Calculated properties

[HISS] oxygen-vacancy–sulfur complex near the interface of an amorphous HfO2 film on amorphous InGa3Zn2O8, 0.7 Å into the amorphous InGa3Zn2O8 from interface 1 (remark: one site in one model; a nearby site is lower; a lower state of another sort isn't counted; a lower structure may be missing; includes a wider rearrangement of the stack; not checked against measurements): binding energy Eb referenced to an isolated S atom, positive for a bound state, with the defect charge unchanged at +2 = 2.62 eV, sulfur binding energy (positive when bound, relative to the free atom) for EF at the top of the valence band of amorphous InGa3Zn2O8 = 8.58 eV, S binding energy with EF at midgap of a-InGa3Zn2O8 (free-atom reference, positive = bound) = 4.77 eV
[r²SCAN] an O vacancy with added S near the interface of amorphous Al2O3 on amorphous InGa3Zn2O8, 0.3 Å into the amorphous InGa3Zn2O8 from interface 1 (remark: one site in one model; includes a wider rearrangement of the stack; a lower structure may be missing; an unsure charge correction; not checked against measurements): sulfur binding energy (positive when bound, relative to the free atom) for EF at the top of the valence band of amorphous InGa3Zn2O8 = 1.97 eV
[HSE06] oxygen-vacancy–sulfur complex near the interface of an amorphous Al2O3 film on amorphous InGaZnO4, 0.6 Å into the amorphous Al2O3 from interface 1 (remark: one site in one model; a lower structure may be missing; includes a wider rearrangement of the stack; its depth differs with its charge; not checked against measurements): sulfur binding energy (positive when bound, relative to the free atom) for EF at the top of the valence band of amorphous InGaZnO4 = 4.38 eV, S binding energy with EF at midgap of a-InGaZnO4 (free-atom reference, positive = bound) = 1.76 eV
[r²SCAN] Si dangling bond (backed by two Ge and one O) with added S near the interface of HfO2/SiO2 on Si0.75Ge0.25(001) strained to Si, 0.4 Å into the Si0.75Ge0.25 from interface 4, the lower (001) face of Si0.75Ge0.25 against SiO2 (remark: one site in one model; the site was built around H, so may be tight; a lower structure may be missing; not checked against measurements): binding energy Eb referenced to an isolated S atom, positive for a bound state, with the defect charge unchanged at -1 = 4.93 eV, energy gain upon attaching an isolated sulfur atom with the electron chemical potential at the VBM of Si0.75Ge0.25 = 4.45 eV, S binding energy Eb (free-atom reference, positive if bound, EF at Si0.75Ge0.25 midgap) = 4.74 eV, sulfur binding energy referenced to the isolated atom in the n-type limit (Fermi energy at the CBM of Si0.75Ge0.25, positive if favorable) = 4.93 eV
[r²SCAN] oxygen-vacancy–sulfur complex near the interface of an amorphous Al2O3 film on amorphous InGaZn4O7, 0.2 Å into the amorphous Al2O3 from interface 1 (remark: one site in one model; a nearby site is lower; a lower state of another sort isn't counted; a lower structure may be missing; not checked against measurements): binding energy Eb referenced to an isolated S atom, positive for a bound state, with the defect charge unchanged at +2 = 2.26 eV, sulfur binding energy (positive when bound, relative to the free atom) for EF at the top of the valence band of amorphous InGaZn4O7 = 2.26 eV, S binding energy with EF at midgap of a-InGaZn4O7 (free-atom reference, positive = bound) = 2.82 eV, energy gain on capture of a free S atom (positive if bound), Fermi level at the a-InGaZn4O7 conduction band minimum = 4.14 eV
[HSE06] oxygen-vacancy–sulfur complex near the interface of an amorphous Al2O3 film on amorphous In3GaZn2O8, 0.4 Å into the amorphous Al2O3 from interface 1 (remark: one site in one model; a lower structure may be missing; the passivant doesn't stay bonded at the defect; its depth differs with its charge; not checked against measurements): sulfur binding energy (positive when bound, relative to the free atom) for EF at the top of the valence band of amorphous In3GaZn2O8 = 3.80 eV, S binding energy with EF at midgap of a-In3GaZn2O8 (free-atom reference, positive = bound) = 1.54 eV
[HSE06] an O vacancy with added S near the interface of amorphous SiO2 on amorphous InGaZnO4, 1.2 Å into the amorphous InGaZnO4 from interface 2 (remark: one site in one model; not checked against measurements): binding energy Eb referenced to an isolated S atom, positive for a bound state, with the defect charge unchanged at 0 = 4.72 eV, energy gain on capture of a free S atom (positive if bound), Fermi level at the a-InGaZnO4 conduction band minimum = 4.72 eV
[HSE06] oxygen-vacancy–sulfur complex near the interface of an amorphous HfO2 film on amorphous In3GaZn2O8, 0.1 Å into the amorphous HfO2 from interface 1 (remark: one site in one model; not checked against measurements): binding energy Eb referenced to an isolated S atom, positive for a bound state, with the defect charge unchanged at 0 = 4.74 eV